Formula & Space group & Case & Theory & Remark & Result & observed \\
\hline
Cu3Sn & I4/mmm & (100) surface, t_film = 3.8 Å & HSE06 & doubtful & work function 4.39 eV & - \\
Pd & R-3m & (0001) surface, 6.8 Å film & r²SCAN & - & density of states within about 0.2 eV of the Fermi level 2.298 states/eV per atom & - \\
ordered W0.75Mo0.25N & Pmn21 & - & PET-OMat-S (machine-learned potential) & - & formation energy -0.26 eV per atom & - \\
Au2AgInSb & P3m1 & neutral antimony-on-indium antisite, supercell of 30 atoms & PBEsol & - & density of states within about 0.4 eV of the Fermi level 0.389 states/eV per atom & - \\
Sc3RhNi2 & P4/mmm & - & SCAN+rVV10 & doubtful: it includes the strain energy of another functional's geometry & formation energy -0.73 eV per atom & - \\
NiAuZn3 & P21/m & (010) surface, t_film = 7.3 Å & vdW-DF-C09 & doubtful: it includes the strain energy of another functional's geometry & surface energy 2.11 J/m² & - \\
ordered Cd0.5Zn0.5Se0.75Te0.25 & C2 & - & PBEsol+SOC & - & calculated widest gap near the Fermi level 0.481 eV; calculated gap between filled and empty levels 0.481 eV & - \\
2H-InAs & - & tantalum on the indium site, x_Ta = 4.17% & AM05 & doubtful: the moment doesn't fit the electron count, so bands are partly filled on this k-mesh & net spin moment of the cell 1.75 μB; largest spin moment on one atom 1.096 μB & - \\
PtAgBi2 & P-3m1 & (10-10) surface, t_film = 7.7 Å & r2SCAN+SOC & - & calculated band gap 0.00 eV & - \\
Cu4TlS3 & P4/mmm & - & PBEsol & - & density of states within about 0.4 eV of the Fermi level 0.462 states/eV per atom & - \\
NaO & Immm & (010) surface, t_film = 19.4 Å & HSE06 & - & electron affinity 1.75 eV & - \\
rutile SnO2 & P42/mnm & - & DD-r2SCANH & - & calculated widest gap near the Fermi level 4.129 eV; calculated gap between filled and empty levels 4.129 eV & band gap 3.6 eV (tetragonal) \\
Bi2Si3O9 & P63/m & - & r²SCAN & - & formation energy -2.45 eV per atom & - \\
Hf5NbFe4 & P4/mmm & (101) surface, t_film = 9.2 Å & HSE06 & doubtful & magnetic moment 0.49 μB per atom & - \\
Pd7Cu & Fm-3m & neutral vacant palladium site (next to 12 Pd), supercell of 32 atoms & TM & doubtful & density of states within about 0.4 eV of the Fermi level 1.349 states/eV per atom & - \\
WTiMo2S8 & P3m1 & - & optB88-vdW & - & density of states within about 0.4 eV of the Fermi level 0.143 states/eV per atom & - \\